{"formula": "HfAuSn", "sg": "P6_3mc, hexagonal", "xc": "r2SCAN", "net spin moment [μB/atom]": 0.00}
{"formula": "cotunnite-type BaI2", "xc": "r2SCAN+rVV10", "net spin moment [μB/atom]": 0.00}